DFT results

Crystal; Space group; Theory; Result
SrYF5; P4/mmm, No. 123; r2SCAN shifted to the HSE06 gap; "real part of the refractive index at 589 nm with the electric field perpendicular to c 1.55; RI at 589 nm (along c) 1.54"
SrAg(SO4)2; P-1, No. 2; r2SCAN shifted to the HSE06 gap; "refractive index n at 49° from [010] (λ = 589 nm) 1.80; n at 589 nm along the indicatrix axis 31° from the crystallographic c axis 2.29; n (λ = 589 nm, E at 7° to a) 3.02"
K3USn2Se6; C2/m, No. 12; r2SCAN+rVV10 shifted to the HSE06 gap; "refractive index n for 589 nm light polarised normal to (001) 2.62; refractive index n at 27° from [010] (λ = 589 nm) 3.12; n (λ = 589 nm, E at 27° to a) 3.19"
Cs3LiPa2Se6; C2/m; r2SCAN+rVV10 shifted to the HSE06 gap; "refractive index n for 589 nm light polarised normal to (001) 2.23; refractive index n along [010] at λ = 589 nm 2.30; n (E ∥ a, λ = 589 nm) 2.30"
Rb3Bi2Br9; P2_1/c, No. 14; r2SCAN+rVV10 shifted to the HSE06 gap; "n at 589 nm along the indicatrix axis 42° from the crystallographic c axis 2.11; n (λ = 589 nm, E at 41° to a) 2.12; refractive index n along [010] at λ = 589 nm 2.13"
AcBS3; Pna21; r2SCAN shifted to the HSE06 gap; "n (E ∥ a, λ = 589 nm) 2.33; refractive index n along [010] at λ = 589 nm 2.43; RI at 589 nm (along c) 2.42"
CsCuCrF6; Imma, No. 74; r2SCAN+U shifted to the HSE06 gap; "n (E ∥ a, λ = 589 nm) 1.55; refractive index n along [010] at λ = 589 nm 1.50; RI at 589 nm (along c) 1.52"
Pb2SeBr2; R-3m, No. 166; r2SCAN shifted to the HSE06 gap + SOC; "real part of the refractive index at 589 nm with the electric field perpendicular to c 3.48; RI at 589 nm (along c) 3.28"
TlBiOSe; P4/nmm; r2SCAN shifted to the HSE06 gap + SOC; "real part of the refractive index at 589 nm with the electric field perpendicular to c 5.40; RI at 589 nm (along c) 4.18"
AgGa(IO3)4; P-1, No. 2; r2SCAN+rVV10 shifted to the HSE06 gap; "n (λ = 589 nm, E at 53° to a) 2.06; refractive index n at 38° from [010] (λ = 589 nm) 2.14; n at 589 nm along the indicatrix axis 15° from the crystallographic c axis 2.22"
RbScF4; Cmcm; r2SCAN shifted to the HSE06 gap; "n (E ∥ a, λ = 589 nm) 1.42; refractive index n along [010] at λ = 589 nm 1.46; RI at 589 nm (along c) 1.42"
2H delafossite silver cobalt oxide; -; r2SCAN+U shifted to the HSE06 gap; "real part of the refractive index at 589 nm with the electric field perpendicular to c 2.91; RI at 589 nm (along c) 2.77"